| formula | space group | theory | remark | directional harmonic mean hole mass ⟨1/mh*⟩⁻¹ [m_e] |
|---|---|---|---|---|
| LiLa2TaO6 | P21/c | hybrid DFT (HSE06) | doubtful | 2.257 |
| PbMgLa₂O₅ | Immm | PBEsol+D3 | - | 0.882 |
| Pb3S2Se | C2/c | DFT (LDA) | doubtful: the gap is so narrow that the bands may be inverted | 0.095 |
| Li₂HgSiS₂Se₂ | Fmm2 | TASK | doubtful | 1.119 |